Calculated properties

crystal, space group, case, theory, remark, result
GaPt6Mg, "P4/mmm, no. 123", -, OFR2, -, DOS within ~0.2 eV of EF 0.685 states/eV per atom
RhRuHfMg, "F-43m, no. 216", -, HSE06 hybrid DFT, -, DOS within ~0.2 eV of EF 0.407 states/eV per atom; mean magnitude of the group velocity on the Fermi surface 7.724 10⁵ m/s; shear modulus (VRH average) 84.46 GPa; VRH-averaged elastic modulus E 217.8 GPa; C11 297.9 GPa; C12 109.1 GPa
Pd2CaSiAs, "I4mm, no. 107", -, TM, -, DOS within ~0.2 eV of EF 0.493 states/eV per atom
Al3Cu3NbTa, "P4mm, no. 99", under biaxial strain of +3% in the (001) plane, GGA-PBEsol, -, DOS within ~0.2 eV of EF 0.548 states/eV per atom; energy relative to the unstrained structure 15.56 meV per atom; mean in-plane stress (negative in compression) 5.321 GPa
Ga2AgGe, "P4/mmm, no. 123", same cell size and shape as MgGa2Ge, PBEsol+D3(BJ), -, DOS within ~0.2 eV of EF 0.343 states/eV per atom
PdPtRhSc, "Pmmm, no. 47", -, GGA-PBEsol, -, DOS within ~0.2 eV of EF 0.993 states/eV per atom; mean magnitude of the group velocity on the Fermi surface 3.651 10⁵ m/s; shear modulus (VRH average) 93.20 GPa; VRH-averaged elastic modulus E 242.3 GPa; Drude plasma energy ħω_p averaged over directions 5.383 eV; orientation-averaged ρλ product 7.524 10⁻¹⁶ Ω m²
GaPd5Y, "P4/mmm, no. 123", -, GGA-PBEsol, -, DOS within ~0.2 eV of EF 0.393 states/eV per atom; shear modulus (VRH average) 49.72 GPa; VRH-averaged elastic modulus E 134.1 GPa; C11 193.4 GPa; C12 121.9 GPa; C13 126.6 GPa
hexagonal diamond Sn, P63/mmc, -1.5% biaxial strain in the (0001) plane, SCAN, -, DOS within ~0.2 eV of EF 0.062 states/eV per atom
MoLaRa2O6, "Fm-3m, no. 225", under biaxial strain of -1% in the (001) plane, GGA-PBEsol, -, DOS within ~0.2 eV of EF 0.367 states/eV per atom; energy relative to the unstrained structure 3.047 meV per atom; mean in-plane stress (negative in compression) -3.113 GPa
B2 RuAl, Pm-3m, +1.5% shear strain between [001] and [110], HSEsol, -, DOS within ~0.2 eV of EF 0.611 states/eV per atom; mean magnitude of the group velocity on the Fermi surface 6.910 10⁵ m/s; energy relative to the unstrained structure 1.271 meV per atom; τ_shear 2.109 GPa
Zr3TiBi2P2, P3m1, -, GGA-PBEsol, -, DOS within ~0.2 eV of EF 0.328 states/eV per atom
Ru2Ni, P-3m1, -, MS2, -, DOS within ~0.2 eV of EF 1.369 states/eV per atom; mean magnitude of the group velocity on the Fermi surface 3.688 10⁵ m/s
Mo2SiP, "Pmn21, no. 31", -, r2SCAN+SOC, -, DOS within ~0.2 eV of EF 0.543 states/eV per atom
PtTa, "P4/nmm, no. 129", -, r2SCAN meta-GGA, -, DOS within ~0.2 eV of EF 0.426 states/eV per atom; mean magnitude of the group velocity on the Fermi surface 6.003 10⁵ m/s
Cs2AuCdI, P4/nmm, at 8 GPa, GGA-PBEsol, -, DOS within ~0.2 eV of EF 0.182 states/eV per atom
GaAg2Ce, "Fm-3m, no. 225", -, r2SCAN meta-GGA, -, DOS within ~0.2 eV of EF 0.621 states/eV per atom; mean magnitude of the group velocity on the Fermi surface 3.613 10⁵ m/s; spin polarization near the Fermi level 41.55 %; shear modulus (VRH average) 6.94 GPa; VRH-averaged elastic modulus E 20.19 GPa; C11 90.35 GPa
Ir7Cd, Fm-3m, on the lattice of Ir7In, r2SCAN meta-GGA, doubtful, DOS within ~0.2 eV of EF 0.727 states/eV per atom
YCu4Zn2, I4/mmm, +2.25% biaxial strain in the (001) plane, GGA-PBEsol, -, DOS within ~0.2 eV of EF 0.460 states/eV per atom; mean in-plane stress (negative in compression) 4.973 GPa
NiNbBaAs2, "I-4m2, no. 119", -, r2SCAN-L, -, DOS within ~0.2 eV of EF 0.778 states/eV per atom
D022 VPd3, I4/mmm, +1% biaxial strain in the (001) plane, HISS, -, DOS within ~0.2 eV of EF 0.267 states/eV per atom; spin polarization near the Fermi level -32.72 %; highest spin moment of any atom 2.454 Bohr magnetons
inverse Heusler Fe2CoSi, F-43m, -, PBEsol+SOC, -, DOS within ~0.2 eV of EF 0.437 states/eV per atom; highest spin moment of any atom 2.596 Bohr magnetons; max. abs. orbital moment on a single atom 0.048 Bohr magnetons
SnIn3, "I4/mmm, no. 139", -, GGA-PBEsol, doubtful, DOS within ~0.2 eV of EF 0.425 states/eV per atom
NbTaGe3As, "Cm, no. 8", -, AM05, -, DOS within ~0.2 eV of EF 0.566 states/eV per atom
Ta2Ti3Ge, R-3m, on the lattice of Ta2V3Ge, r2SCAN meta-GGA, -, DOS within ~0.2 eV of EF 1.041 states/eV per atom; Drude plasma energy ħω_p averaged over directions 3.158 eV; ab-plane unscreened plasma frequency 3.199 eV; intraband plasma frequency ωp (E ∥ c) 3.077 eV; orientation-averaged ρλ product 13.40 10⁻¹⁶ Ω m²; basal-plane ρλ 12.88 10⁻¹⁶ Ω m²